First-principles data

Crystal	Space group	System	Theory	Result
USrF6	Fm-3m	-	r²SCAN+rVV10	theoretical band gap Eg 1.4 eV
ordered Sn0.9375Si0.0625H4	P1	(1-20) surface plane	r²SCAN+rVV10	surface energy per unit area 0.1 J m⁻²
BaNiGe	Pnma	-	r2SCAN meta-GGA	formation energy -0.5 eV per atom
ordered Hf0.5Zr0.5O2	P21/c	-	r2SCAN meta-GGA	hole polaron level above the VBM 1.62 eV; hole self-trapping energy 0.38 eV; depth of the small hole polaron state localised on oxygen 1.62 eV
breithauptite (nickel monoantimonide)	P63/mmc	-	r²SCAN+rVV10	net magnetization 0.0 μ_B/atom
Pr2Tb3Si4	P21/c	-	r2SCAN meta-GGA	bulk elastic modulus 76 GPa
Ir5La	P6/mmm	(20-21) surface plane	r2SCAN meta-GGA	E_vac − EF 4.3 eV
Mn4Rh3Ga2	P-1	(010) surface	r2SCAN meta-GGA	E_vac − EF 4.6 eV